Formula & Space group & System & Functional & Result \\
\hline
CoCrI$_{6}$ & C2/c, no. 15 & - & r²SCAN+U+rVV10 & total magnetic moment per atom 0.62 μ_B/atom \\
Ba3Au4Zn2 & C2/m & - & r²SCAN & single-crystal elastic constant C44 14.0 GPa; single-crystal elastic constant C55 16.1 GPa; single-crystal elastic constant C66 14.4 GPa; single-crystal elastic constant C15 -6.2 GPa; single-crystal elastic constant C25 -9.1 GPa; single-crystal elastic constant C35 -7.2 GPa \\
Ta$_{3}$AsP$_{6}$O$_{24}$ & R3, no. 146 & - & r²SCAN & bulk modulus 54.7 GPa \\
C$_{5}$H$_{8}$N$_{2}$ & P2$_{1}$/c, no. 14 & - & r²SCAN+rVV10 & m$_{e}$* 3.90 m0 \\
Ba$_{3}$Ge$_{2}$Bi & Pmc2$_{1}$, no. 26 & - & r²SCAN & Ba 5p orbital occupancy per atom 6.0; occupied Ba 5p band centre relative to E$_{F}$ -13.97 eV; Ge 4s orbital occupancy per atom 1.6; occupied Ge 4s band centre relative to E$_{F}$ -7.85 eV; Ge 4p orbital occupancy per atom 3.5; Bi 6s orbital occupancy per atom 1.9 \\
TlPb$_{2}$NpBr$_{8}$ & P2/m, no. 10 & - & r²SCAN+rVV10 & magnitude of the Np spin magnetic moment with spin-orbit coupling 3.62 Bohr magnetons; spin contribution to the total magnetic moment with SOC 3.88 μB per formula unit \\
Cs$_{2}$RbMn$_{2}$F$_{7}$ & I4/mmm, no. 139 & - & r²SCAN+U & m* of holes parallel to the (001) plane 28 m0 \\
GdTa$_{6}$Cl$_{18}$ & R-3, no. 148 & 155Gd Mössbauer parameters & r²SCAN+rVV10 & isomer shift δ at the Gd site referred to a source embedded in SmPd$_{3}$ 0.54 mm/s; eQV_zz(Gd) -0.83 mm/s; zz component of the Gd electric-field-gradient tensor in its principal axis system -1.88 ×10²¹ V/m²; asymmetry parameter of the electric field gradient at Gd 0.00 \\
CsIn$_{2}$TiCl$_{6}$ & C2/m, no. 12 & - & HSE & maximum magnitude of the atomic-sphere moment μ(Ti) 0.81 Bohr magnetons \\
Ta3NbGe2C2 & P3m1 & - & r²SCAN & mean Bader atomic volume of tantalum 12.9 Å3; mean Bader atomic volume of niobium 12.9 Å3; mean Bader atomic volume of germanium 19.4 Å3; mean Bader atomic volume of carbon 11.5 Å3 \\
MnNbVO$_{6}$ & Cm, no. 8 & - & r²SCAN+U & total magnetic moment per atom 0.00 μ_B/atom \\
CsCl-type thorium monoselenide & - & - & r²SCAN & ε$_{2}$ at 0.5 eV excluding the intraband (Drude) term 30; ε$_{2}$ at 0.75 eV excluding the intraband (Drude) term 23; ε$_{2}$ at 1 eV excluding the intraband (Drude) term 20; ε$_{2}$ at 1.25 eV excluding the intraband (Drude) term 25; ε$_{2}$ at 1.5 eV excluding the intraband (Drude) term 18; ε$_{2}$ at 2 eV excluding the intraband (Drude) term 9.5 \\